* Sc3GaSi (Pm-3m): r2SCAN heat of formation -0.2 eV per atom
* Sr2MgOsO6 (Fm-3m), [110]–[001] shear strain: +6.75%: PBEsol net spin moment 0.2 Bohr magnetons per atom
* HfS2, free-standing 2D crystal: HSEsol theoretical Eg^dir 2.905 eV
* Fe6CoNi (P4/mmm): EAM (force field) min. optical phonon freq. at Γ (imag. as negative) 104.6 cm-1
* Mn3SnC (Pm-3m), biaxially strained by +2.4% in the (111) plane, cell otherwise fixed: PBEsol (remark: doubtful) strain energy per atom 20.78 meV per atom
* InGaAlN3 (Cm): PBEsol cell volume per atom 12 Å³/atom
* TiTaNb5N7 (I4mm), [001]–[100] shear strain: +2.4%: PET-OMat-S (machine-learned potential) strain energy per atom 1.340 meV per atom, shearing stress 1.594 GPa
* Sc4InGaN6 (Pm): revPBE theoretical Eg^dir 1.131 eV
* ZrSnSe4 (P-3m1), +2% isotropic strain within the (0001) plane: LAK theoretical band gap 0.8 eV
* SrZrPt2Bi2 (R3m), +1.5% isotropic strain within the (0001) plane: PBEsol lattice constant a 4.741 Å, c 23.57 Å, theoretical density 10.72 g/cm³, nearest-neighbor distance averaged over all atoms 2.774 Å, shortest Sr nearest-neighbour distance 3.062 Å, maximum first-shell bond length around strontium 3.416 Å
* SrPbTiSnO6 (F-43m): PBE theoretical band gap 2.9 eV
* Al4Te2SeS, free-standing 2D crystal: LDA electron affinity (EA) 4.2 eV